Formula; Symmetry; Theory; Magnetization M [μB per atom]
W-Ir-Co compound WIr2Co; Amm2, no. 38; DFT (r2SCAN); 0.3